[rev-vdW-DF2] α-cristobalite SiO2(101) surface with 4.9 single silanol groups per nm², band of the Si-H stretch of SiH3 bonded to O (3 modes per cell) at the reacting site after the step O-H* + SiH3(NiPr2) → O-SiH3* + HNiPr2, 1.6 nm² surface cell (remark: not checked against measurements; the product may have lower forms): surface-normal component of the infrared intensity per cell = 28 km/mol
[r2SCAN+rVV10] β-Si3N4(0001) with 6.0 NH2 and 6.0 NH per nm², band of the symmetric N-H stretch of weakly hydrogen-bonded NH2 bonded to Si (the lower in wavenumber of 2 such; 2 modes per cell) at the reacting site after the step N-H* + MoCl5 → N-MoCl4* + HCl, 1.5 nm² cell (remark: not checked against measurements; the product may have lower forms): surface-normal component of the infrared intensity per cell = 55 km/mol
[rev-vdW-DF2] otherwise H-passivated (110) surface of Si, band of the Si-H stretch of SiH bonded to three Si (3 modes per cell) at the reacting site before the step SiH2Cl* → SiH* + HCl(g) (at two bonded surface atoms (Si-SiH2Cl and Si-H)), 1.3 nm² surface cell (remark: not checked against measurements): surface-normal component of the infrared intensity per cell = 21 km/mol
[DFT (PBEsol)] hydroxylated monoclinic HfO2(-111) with terminal OH, bridging OH and H2O densities of 2.3, 2.3 and 2.3 nm⁻² respectively, band of the torsion of OH2 bonded to Hf (3 modes per cell), 1.3 nm² surface cell (remark: not checked against measurements; rough, from few k-points): IR band intensity per simulation cell (sum over both field directions parallel to the surface) = 150 km/mol